DFT results

Within PET-MAD-S 1.6 (machine-learned potential), the monoclinic Pt<sub>2</sub>Ag(001) surface in P2<sub>1</sub>/m (8.3 Å slab) is found to have an E<sub>surf</sub> of 1.53 J m-2.
The (100) surface of Ra2ZrO4 in I4/mmm (10.5 Å film) was studied in PET-MAD-S 1.6 (machine-learned potential), where its E<sub>surf</sub> equals 0.93 J m-2.
Within HSE06, the (11-20) surface of BaRhPd2Ga4 in R-3m (4.2 Å film) (remark: doubtful: it includes the strain energy of another functional's geometry) is found to have an E<sub>surf</sub> of 0.97 J m-2.
Within HISS, the tetragonal TaAuAg(110) surface in P4/nmm (4.0 Å slab) (remark: doubtful: it includes the strain energy of another functional's geometry) is found to have an E<sub>surf</sub> of 1.68 J m-2.